## cubic NbN in Fm$\bar{3}$m, stretched along [100] with all other stress components relaxed to a constant 8 GPa hydrostatic pressure, stress and strain in excess of their hydrostatic values
DFT (r2SCAN) results
remark: in r2SCAN the structure is unstable, or nearly so, even before it's strained
strain perpendicular to both the pulling direction and [010] at 15% axial extension: -2.4 %
strain perpendicular to both the pulling direction and [010] at 17.5% axial extension: -2.8 %

## HfO2 in Pca21, Zr on Hf's site next to interstitial O, charge -1, spin 1/2, about C1 symmetry, nucleus: Hf with 7 O at 2.05 to 2.22 Å, 2.07 Å from the atom with the most spin
hybrid DFT (HSE06) results
remark: this charge is never the stable one; the electron may be partly the host's own; the isotropic part lacks core polarization
principal component of A(¹⁷⁷Hf) with the smallest absolute value: -11.6 MHz
¹⁷⁷Hf HFC principal value A$_{ii}$ (second largest in magnitude): -11.7 MHz
¹⁷⁷Hf principal hyperfine coupling constant (largest in magnitude): -13.0 MHz

## hexagonal TaN in P$\bar{6}$m2, Pt replacing N, chemical-potential range limited by precipitation of the pure elements or by vacancies forming spontaneously, without other compounds as competing phases
PBEsol on r²SCAN geometries results
remark: not checked against measurements
solution energy of Pt under Ta-rich conditions, relative to bulk Pt: 7.54 eV
solution energy of Pt under N-rich conditions, relative to bulk Pt: 10.20 eV

## tetragonal W$_{2}$N in I4$_{1}$/amd, free-standing 0.75 nm thick (101) film, 12 atomic planes, top and bottom surfaces W-terminated, each truncated 0.94 Å outside the adjacent N/W plane, at 300 K with current in the [010] direction
DFT (r2SCAN) results
remark: not checked against measurements; magnetic here, unlike the bulk, perhaps spuriously; functionals differ widely on its moments; another spin state competes
ballistic electrical conductance per unit transverse length: 5.15 G₀/nm
ballistic conductance per unit cross-sectional area: 0.529 ×10¹⁵ S/m²
ballistic conductance per unit area relative to bulk: 0.602
conductivity ratio σ/σ$_{bulk}$ assuming equal, constant relaxation times: 0.407
majority-spin ballistic conductance fraction G$_{maj}$/(G$_{maj}$ + G$_{min}$): 47 %

## boron ad-atom on a single freestanding sheet of 2H-phase MoSe$_{2}$
hybrid DFT (HSE06) results
remark: the same atoms are lower as another defect; such values missed their lab check
(2+/1+) CTL above the VBM: -0.43 eV
(2+/1+) CTL below the CBM: 2.41 eV
vacuum-aligned ε(+2/+1): -6.16 eV
(1+/0) CTL above the VBM: 0.88 eV
(1+/0) CTL below the CBM: 1.09 eV
vacuum-aligned ε(+1/0): -4.84 eV

## gaseous BCl3, name: boron trichloride
binary-encounter-Bethe (BEB) theory on G0W0 levels//ωB97X-D3(BJ) results
remark: not checked against measurements
Maxwell-averaged electron ionisation rate coefficient ⟨σv⟩ at T$_{e}$ = 2 eV: 1.5e-16 m³/s
Maxwell-averaged electron ionisation rate coefficient ⟨σv⟩ at T$_{e}$ = 3 eV: 1.6e-15 m³/s
Maxwell-averaged electron ionisation rate coefficient ⟨σv⟩ at T$_{e}$ = 5 eV: 1.3e-14 m³/s
Maxwell-averaged electron ionisation rate coefficient ⟨σv⟩ at T$_{e}$ = 10 eV: 7.6e-14 m³/s

## SiH$_{3}$ on Ni/Si-terminated NiSi(111) with 8.6 preadsorbed CO per nm², cell cross-section 1.16 nm^2
rev-vdW-DF2 results
remark: this method missed its lab check on clean surfaces; the surface itself rearranges; the layer rearranges into a higher form than its reference, and a lower one may exist
formation energy relative to SiH$_{4}$(g) and H$_{2}$(g): -0.41 eV
change in E$_{ads}$ with respect to the pristine surface (positive = less strongly bound): 0.46 eV

## Pd2Si in P-62m, Pt migration by the vacancy mechanism, on Pd's site, paired with a vacancy of Pd
optB86b-vdW on r²SCAN geometries results
remark: not checked against measurements; activation energies built on it missed their lab check
activation energy for migration in the [001] direction: 1.14 eV
upper bound on the migration barrier for three-dimensional diffusion: 1.39 eV
peak energy of the highest impurity–vacancy exchange step, measured from the most strongly bound impurity–vacancy pair: 1.00 eV

## alpha-quartz SiO2 in P3221, S on O's site next to Sn on Si's site, charge +1, spin 1/2, about C1 symmetry, nucleus: Sn with 3 O at 1.88 to 1.91 Å and 1 S at 2.45 Å, part of the defect, 2.45 Å from the atom with the most spin
hybrid DFT (HSE06) results
remark: the isotropic part lacks core polarization
isotropic ¹¹⁹Sn hyperfine coupling constant A$_{iso}$: 171 MHz
A$_{dip}$(¹¹⁹Sn) (A∥ = A$_{iso}$ + 2A_dip): 10.2 MHz

## nitrogen on the oxygen site near the interface of a-HfO$_{2}$ on a-In$_{3}$GaZn$_{2}$O$_{8}$, 0.5 Å deep in a-In$_{3}$GaZn$_{2}$O$_{8}$, measured from interface 1
DFT (r2SCAN) results
remark: one site in one model; shallow levels aren't counted; includes a wider rearrangement of the stack; a more oxidized form may be more stable
stable charge state q at E$_{F}$ = E$_{V}$ (amorphous In$_{3}$GaZn$_{2}$O$_{8}$): 5 e
stable charge state at the CBM of amorphous In$_{3}$GaZn$_{2}$O$_{8}$: -1 e

## on Ru(10$\bar{1}$1), the step Ru(cyclo-CCHCHCHCH)(C$_{2}$H$_{5}$)(CO)$_{2}$(a) → Ru(C$_{2}$H$_{5}$)(CO)$_{2}$(a) + cyclo-CCHCHCHCH(a)
rev-vdW-DF2 results
transition-state Ru–C bond length for the bond being broken: 3.21 Å
rigid-slab imaginary frequency at the first-order saddle point, given as a positive number: 79 cm-1
net adsorbate charge at the transition state from Bader analysis: -1.25 e
ZPE correction to E$_{a}$,fwd: -0.05 eV

## the aqueous cleavage of the In-O bond of In(OH)2(H2O)-OIn(OH)2(H2O) (a cluster model of In2O3) by NH2OH (by its O), 3 further explicit waters, etchant at 1 mol/L, a path on which the metal first binds the new group
ωB97M-V/SMD//B3LYP-D4 results
remark: this method missed its lab check; the change with temperature is unreliable; the metal has fewer neighbors than in many solids, so may react far more easily than its film; the metal may hold too few waters; ωB97M-V's barriers on metals are below measured ones; forms with a further bridge, which can be much lower, were left out
overall free-energy barrier ΔG‡ (80 °C, largest climb from the reactants or any earlier minimum): 42.2 kJ/mol
log10 of the pseudo-first-order Eyring rate constant per bond in s⁻¹ at 80 °C and 1 mol/L etchant: 6.6